crystal; space group; case; method; remark; result
bixbyite scandia; -; substitutional hydrogen impurity at the oxygen site; HSE06; this method missed its lab check; "highest stable charge 1 e; lowest stable charge -1 e"
tetragonal PTO; -; substitutional molybdenum impurity at the titanium site; DD-RSH-CAM; a further charge may be stable; "highest stable charge 2 e; lowest stable charge 0.00 e"
germanium; -; substitutional bromine; DD-RSH-CAM; "a further charge may be stable; this method missed its lab check"; highest stable charge 1 e
rhombohedral PZT 50/50; R3m; substitutional molybdenum impurity at the lead site, 3a site, CN = 9 (O), d_avg = 2.77 Å; r²SCAN with HSE06 band edges; a lower state may be missing; highest stable charge 4 e
rhombohedral indium gallium zinc oxide; R3m; substitutional tin impurity at the indium site; HSE06; "a further charge may be stable; this method missed its lab check"; "highest stable charge 1 e; lowest stable charge 0.00 e"
h-BN; P63/mmc; interstitial Ni; DD-RSH-CAM; "a lower state may be missing; this method missed its lab check"; "highest stable charge 2 e; lowest stable charge -2 e"
orthorhombic HZO; Cmmm; substitutional titanium impurity at the hafnium site; r²SCAN with HSE06 band edges; "a further charge may be stable; this method missed its lab check"; highest stable charge 0.00 e
α-AlF3; R-3c; interstitial Li; DD-RSH-CAM; "a lower state may be missing; a further charge may be stable; this method missed its lab check"; "highest stable charge 1 e; lowest stable charge 0.00 e"